DFT results

At the HSE06 level, a vacant oxygen site near the boundary between amorphous SiO2 and the (-201) face of β-phase Ga2O3 (1.2 Å into the β-Ga2O3 from interface 2, at a site bonded to 3 Ga + 1 Si) (remark: one site in one model; shallow levels aren't counted) shows a lowest-formation-energy charge state, EF at VBM of β-Ga2O3 of 2 e and a stable charge with the Fermi level at the CBM of β-Ga2O3 of 0.00 e.